Ni in place of one Si atom 5.0 Å below the Si/Ti-terminated TiSi(210) surface (axes b < c < a) was studied in rev-vdW-DF2, where its Ni height above the topmost atoms of the clean surface equals -4.92 Å, its deviation of the nickel atom from the regular lattice position equals 0.09 Å, its shortest d(Ni–Si) equals 2.27 Å, its shortest d(Ni–Ti) equals 2.55 Å, its net charge on nickel (Bader partitioning) equals -1.26 e and its maximum displacement of the host atoms equals 0.08 Å.